{"formula": "3C-silicon carbide", "sg": "F4̄3m, #216", "case": "Fe_Si center, q = -1, S = 5/2, without phonon–carrier scattering, n_def = 1×10²⁰ cm⁻³", "xc": "HSE06 (partly with r2SCAN force constants) + T-matrix and Boltzmann transport", "remark": "the same calculation in r2SCAN missed its lab check on dopants that give free carriers; the defect's scattering is probably a little low; leaves out scattering by the defect's spin or reorientation", "mean phonon-defect scattering rate at 2 THz (force-constant perturbation only) [ns⁻¹]": 0.067, "mean phonon-defect scattering rate at 3 THz (force-constant perturbation only) [ns⁻¹]": 0.34, "mean phonon-defect scattering rate at 4 THz (force-constant perturbation only) [ns⁻¹]": 1.1, "mean phonon-defect scattering rate at 6 THz (force-constant perturbation only) [ns⁻¹]": 9.2, "mean phonon-defect scattering rate at 8 THz (force-constant perturbation only) [ns⁻¹]": 68, "mean phonon-defect scattering rate at 12 THz (force-constant perturbation only) [ns⁻¹]": 47}
{"formula": "alpha-gallium oxide", "case": "Ta_Ga center, N_defect = 1e20 cm^-3, charge state +2, free-carrier scattering omitted", "xc": "PBEsol (partly with r2SCAN force constants) + T-matrix and Boltzmann transport", "remark": "the same calculation in r2SCAN missed its lab check on dopants that give free carriers; the defect's scattering is probably a little low", "mean phonon-defect scattering rate at 1.5 THz (force-constant perturbation only) [ns⁻¹]": 1.5, "mean phonon-defect scattering rate at 2 THz (force-constant perturbation only) [ns⁻¹]": 6.2, "mean phonon-defect scattering rate at 3 THz (force-constant perturbation only) [ns⁻¹]": 78, "mean phonon-defect scattering rate at 4 THz (force-constant perturbation only) [ns⁻¹]": 81, "mean phonon-defect scattering rate at 6 THz (force-constant perturbation only) [ns⁻¹]": 78, "mean phonon-defect scattering rate at 8 THz (force-constant perturbation only) [ns⁻¹]": 130}
{"formula": "carbon", "sg": "Fd3̄m, #227", "case": "Ru_C center, uncharged defects, concentration 1×10^20 cm^-3", "xc": "HSE06 (partly with r2SCAN force constants) + T-matrix and Boltzmann transport", "remark": "the same calculation in r2SCAN missed its lab check; from a small supercell, whose images affect the defect strongly", "mean phonon-defect scattering rate at 4 THz (force-constant perturbation only) [ns⁻¹]": 0.14, "mean phonon-defect scattering rate at 6 THz (force-constant perturbation only) [ns⁻¹]": 0.74, "mean phonon-defect scattering rate at 8 THz (force-constant perturbation only) [ns⁻¹]": 2.6, "mean phonon-defect scattering rate at 12 THz (force-constant perturbation only) [ns⁻¹]": 33, "mean phonon-defect scattering rate at 16 THz (force-constant perturbation only) [ns⁻¹]": 160, "mean phonon-defect scattering rate at 24 THz (force-constant perturbation only) [ns⁻¹]": 99}